First-principles data

We ran r²SCAN on solute Ru at the Σ9 (111)/(-1-15) asymmetric grain boundary ([1-10] tilt axis) in fcc copper (solute coverage of one atom per 1.00 nm²) (remark: not checked against measurements) and found that its free-surface segregation energy from a substitutional site in bulk Cu (negative if bound) (solute at its most stable site on either fracture surface) is -0.04 eV.
We ran r²SCAN on Ag at the Cu(111)/TiN(111) coincidence interface with Ti-terminated TiN (areal solute density 1/0.66 nm⁻², commensurate 4:3 surface cells, θ = 30°, ε(TiN) = -2.4%, -2.4%) (remark: not checked against measurements; an idealized interface, with no sites tried inside the TiN; the conductor would break within itself first) and found that its free-surface segregation energy from a substitutional site in bulk Cu (negative if bound) (solute on the Cu fracture surface) is -0.58 eV.
We ran r²SCAN on Zr at the Cu(111)/Ru(0001) coincidence interface (solute coverage 1 atom per 0.72 nm², 13:12 coincidence cell, 16.1° rotation, Ru strained -2.7% and -2.7%) (remark: not checked against measurements; an idealized interface, with no sites tried inside the Ru; the conductor would break within itself first) and found that its free-surface segregation energy from a substitutional site in bulk Cu (negative if bound) (solute on the Ru fracture surface) is -1.03 eV.
When Si at the Cu(111)/TaN(0001) coincidence interface with N-terminated WC-type TaN (areal solute density 1/0.66 nm⁻², commensurate 4:3 surface cells, θ = 30°, ε(TaN) = -0.6%, -0.6%) is calculated with r²SCAN (remark: not checked against measurements; an idealized interface, with no sites tried inside the TaN; the fracture surfaces are metastable), the free-surface segregation energy from a substitutional site in bulk Cu (negative if bound) (solute on the TaN fracture surface) is -1.33 eV.
We ran r²SCAN on Mg at the Cu(111)/3C-SiC(111) coincidence interface with Si-terminated SiC (areal solute density 1/0.72 nm⁻², commensurate 13:9 surface cells, θ = 13.9°, ε(SiC) = -1.4%, -1.4%) (remark: not checked against measurements; an idealized interface, with no sites tried inside the SiC; the conductor would break within itself first; includes a transfer of charge that parted faces wouldn't have) and found that its free-surface segregation energy from a substitutional site in bulk Cu (negative if bound) (solute on the SiC fracture surface) is -0.96 eV.